When the copper indium aluminum oxide Cu2InAlO4 (P-6m2) (+2% strain along the [0001] axis, no transverse cell relaxation) is calculated with DFT (PBEsol), the axial stress under uniaxial loading (tensile positive) is 8.536 GPa.

When the strontium zirconium titanium oxide Sr2ZrTiO6 (Amm2) (initial space group Cm) is calculated with DFT (PBEsol), the ΔE relative to Amm2 is 0.00 meV per atom.

We ran DFT (PBEsol) on LiNiAl2 (Fm-3m) and found that its atomic volume is 12.4 Å³ per atom.

We ran PBE+U on the chromium vanadium molybdenum oxide CrVMoO7 (P-1) and found that its formation energy per atom is -2.23 eV/atom.

When SnSi2O6 (C2) (fixed Si2GeO6 cell) is calculated with DFT (PBE), the calculated Eg (direct) is 3.555 eV.

We ran DFT (PBEsol) on TiSi6C7 (R3m) (uniaxially strained by -1.5% along [0001]) and found that its conduction-band effective mass is 1.01 m_e.

We ran SevenNet-l3i5 (machine-learned potential) on the lead germanide PbGe4 (I-4m2) (biaxially strained by +2.4% in the (001) plane) and found that its strain energy is 5.946 meV per atom and its average in-plane stress (tensile positive) is 1.419 GPa.

When the barium hafnium oxide Ba2HfO4 (I4/mmm) (at 12 GPa) is calculated with HSE06@PBE, the calculated energy band gap is 4.91 eV.

When the lutetium scandium indium nitride Lu2ScInN4 (I-4m2) (biaxially strained by -2.25% in the (110) plane) is calculated with DFT-LDA, the calculated Eg (direct) is 0.325 eV.

When BaBiS2F (P4/nmm) is calculated with PBE+D3(BJ) (remark: without LO-TO splitting), the ω_max(Γ) is 361 cm-1.

We ran DFT-LDA on the lanthanum nickel germanide LaNi2Ge2 (I4/mmm) (uniaxially strained by +0.5% along [001]) and found that its atomic volume is 16.6 Å³ per atom.

When KLaHfTiO6 (Pmm2) (biaxially strained by +1.2% in the (100) plane) is calculated with DFT (PBEsol), the a-axis lattice constant is 3.961 angstrom, the lattice constant b is 16.13 angstrom, the length of lattice vector c is 4.081 angstrom, the density ρ is 6.375 g/cm3, the average nearest-neighbor distance is 2.098 angstrom and the minimum first-shell coordination distance d_min of O is 1.836 angstrom.